Simulation summary

| Compound | Space group | Case | Functional | Remark | Base-10 logarithm of the number of vacancies per host atom needed to bind half of the boron atoms at 100 °C | Base-10 logarithm of the number of vacancies per host atom needed to bind half of the boron atoms at 400 °C | Base-10 logarithm of the number of vacancies per host atom needed to bind half of the boron atoms at 800 °C |
|---|---|---|---|---|---|---|---|
| TiAlN2 | I4_1/amd | B bound to the N vacancy | r2SCAN meta-GGA | not checked against measurements | -83.6 | -46.2 | -28.9 |